DFT results

| Formula | Symmetry | Theory | me* [mₑ] |
|---|---|---|---|
| ScAlBr2Cl4 | P-1 | DFT-PBE | 1.18 |
| Ba₄I₇Cl | Pm, no. 6 | DFT-PBEsol | 0.56 |
| Ga₆Te₄SeS | Cm, no. 8 | r²SCAN+D3(BJ) | 0.34 |
| Al3InSb2As2 | Cmm2 | DFT-PBEsol | 0.06 |
| Pb₄SnSeTe₃S | Imm2, no. 44 | DFT-PBE | 0.14 |
| Mg₃Zn₂CdTe₆ | P31m, no. 157 | DFT-r2SCAN | 0.14 |
| Mg₄Zn₃O₇ | C2/m, no. 12 | DFT-r2SCAN | 0.31 |
| K₃SbSe₄ | R3c, no. 161 | DFT-PBEsol | 0.63 |